Simulation summary

Compound	Symmetry	Case	Theory	Remark	Substitution energy E_sub [eV]
Pt2ZnCoO4	P2/m	P substituting for O (next to 1 Co, 1 Pt and 2 Zn), 1 in 16	WC	doubtful: it includes the strain energy of another functional's geometry	3.6